According to r2SCAN on HSE06 geometries, an As–Mn defect pair (AsN–MnGa) in wurtzite gallium(III) nitride (space group P6_3mc, no. 186) (charge +2, spin 1, about C3v symmetry, nucleus: Ga with 4 N at 1.93 to 2.03 Å, 3.26 Å from the atom with the most spin, mean of 6 alike) has a CQ(⁶⁹Ga) of 25.7 MHz and a N↑ − N↓ in the atom's Voronoi cell of 0.006 electrons.